hybrid DFT (HSE06) predicts that CuInSnTeSe3 in P1 has a calculated lowest direct bandgap of 1.243 eV. hybrid DFT (HSE06) predicts that Mo1 O4 Zn2 in C2/c, No. 15 has a calculated lowest direct bandgap of 1.130 eV. hybrid DFT (HSE06) predicts that Al6 As5 Sb1 in Pm, No. 6 has a calculated lowest direct bandgap of 1.565 eV, a hole eff. mass (directional harmonic avg.) of 0.278 mₑ and an optical transition energy (median) of 4.990 eV. rVV10 gives C13H10N4S5 in C2, No. 5 (at 2 GPa) a calculated lowest direct bandgap of 0.386 eV.